Simulation summary

Crystal	Space group	System	Method	Remark	Result
monoclinic IrCo	C2/m	-	MACE-MPA-0 (machine-learned potential)	-	incompressibility 270 GPa
tetragonal zircon BVO	I41/amd	(110) face, 7.7 Å film	HSEsol	-	electron affinity χ 5.0 eV
orthorhombic Ga2AlAsSb2	Imm2	(010) face, 8.5 Å film	LAK	doubtful: it includes the strain energy of another functional's geometry	surface energy 0.6 J/m^2
Fe4SeS3	-	2D slab	DFT (LDA)	doubtful: the cell and its end members may not have kept one structure	E_mix (reference: FeS and FeSe sheets of the same type) -4.234 meV/atom
TiW4	C2/m	(110) surface, 8.4 Å film	DFT-PBE	doubtful: it includes the strain energy of another functional's geometry	surface energy 3.4 J/m^2
cubic CsKSnCl6	F-43m	(110) face, 7.4 Å film	PBE+D3(BJ)	-	calculated minimum direct energy gap 2.711 eV
tetragonal InGaAl2N4	I-4	neutral In antisite on the Ga site, 40-atom cell	HSE06+D3(BJ)	-	calculated maximum bandgap in the neighbourhood of the Fermi energy 3.247 eV; calculated highest occupied to lowest unoccupied eigenvalue gap 3.247 eV
hexagonal MoRu	P-6m2	(11-20) face, 9.6 Å film	PET-MAD-S 1.6 (machine-learned potential)	-	surface energy 2.8 J/m^2